First-principles data

crystal  space group  method  remark  formation energy from the elements [eV per atom]
ZrV2Ru3  P4/mmm, no. 123  GGA-PBEsol  -  -0.33
Sr2NiCuSb2  P-6m2  SevenNet-l3i5 (machine-learned potential)  -  -0.69
ordered Cd0.25Zn0.75Te0.5Se0.5  Amm2, no. 38  r2SCAN meta-GGA  -  -0.66
MgTiAu2  P63/mmc  GGA-PBEsol  -  -0.41
YNiAs  P63/mmc  MACE-MPA-0 (machine-learned potential)  -  -1.07
ZrCuGa2  P4/nmm, no. 129  optB88-vdW  -  -0.35
Rb2MgCdF6  Fm-3m  SevenNet-l3i5 (machine-learned potential)  -  -2.90
ordered Ba0.75Ca0.25  Cmmm, no. 65  GGA-PBEsol  -  0.02
Mg2HgZn3Te6  P3m1, no. 156  r2SCAN-L  doubtful: it includes the strain energy of another functional's geometry  -0.60
ordered MgSe0.25Te0.75  R3m, no. 160  PET-OMat-S (machine-learned potential)  -  -0.96
Cr5Al  P4/mmm  DFT-LDA  doubtful: it includes the strain energy of another functional's geometry  0.23
Au2Ag2Al  I4/mmm, no. 139  MS-PBEl  -  -0.26
ordered Na0.75Li0.25CuS  C2/m, no. 12  r2SCAN+D3(BJ)  -  -0.84
ZnBi2ZrO6  R3  r2SCAN meta-GGA  -  -2.02
ordered Ta0.5Nb0.5S0.5Se1.5  P3m1, no. 156  r2SCAN+SOC  doubtful: it includes the strain energy of another functional's geometry  -1.02
NaLiZnSe2  P3m1  GGA-PBEsol  -  -0.98
SrAg2GeSi  I4mm, no. 107  r2SCAN meta-GGA  -  -0.34
Sr2AuO2Cl  R-3m  WC  doubtful: it includes the strain energy of another functional's geometry  -2.22
WNi3Ga2  P4/mmm  HSE06 hybrid DFT  -  -0.21
LuAlTa2O8  Cmmm, no. 65  WC  -  -3.22
CuHfSn  P63mc  HSE06 hybrid DFT  doubtful: it includes the strain energy of another functional's geometry  -0.33
ZrNb2Mo3  P4/mmm, no. 123  PET-OMAD-S (machine-learned potential)  -  -0.05
ordered In0.25Al0.75P0.5Sb0.5  Cm, no. 8  BEEF-vdW  -  -0.29
AlAsGeSe  P3m1, no. 156  rVV10  -  -0.38